Calculated properties

crystal & space group & case & method & result \\
\hline
Hf5Ti2N8 & Immm & - & r²SCAN & shear modulus μ 183 GPa; Young's modulus of elasticity 444 GPa \\
Mo$_3$Na$_2$Te$_4$ & P$\bar{1}$ & - & HSE06 & calculated band gap E$_g$ 1.29 eV \\
BaBi$_2$O$_6$ & P6$_3$/mcm & - & HSE06 & volume per atom 17.3 A^3/atom \\
C$_2$Si$_2$Zr$_3$ & P6$_3$/mmc & (10$\bar{1}$0) surface plane & r²SCAN & surface energy σ 1.50 J/m^2 \\
CaGa$_2$O$_4$ & Pna2$_1$ & - & r²SCAN & calculated band gap E$_g$ 3.77 eV \\
Mo$_2$NiRu & I4/mmm & - & r²SCAN & volume per atom 13.7 A^3/atom \\
HfTi$_2$ & P6/mmm & (11$\bar{2}$0) surface plane & r²SCAN & electron work function 4.24 eV \\
SmPd6Ge4 & P-6m2 & - & r²SCAN & formation energy from the elements -0.68 eV per atom \\